Computed values

PBEsol predicts that the Si-doped Σ3(110) twist grain boundary in bcc molybdenum (one solute per 0.84 nm² of boundary area) (remark: the same calculation in r2SCAN missed its lab check) has a segregation energy at the most stable site, relative to a substitutional site in bulk Mo (negative = favorable segregation) of -0.11 eV.

r²SCAN predicts that W-segregated Mo(001)/TiN(001) coincidence interface (solute coverage 1 atom per 0.79 nm², 8:9 coincidence cell, 45° rotation, TiN strained -0.7% and -0.7%) (remark: not checked against measurements; an idealized interface, with no sites tried inside the TiN) has a segregation energy at the most stable site, relative to a substitutional site in bulk Mo (negative = favorable segregation) of 0.15 eV.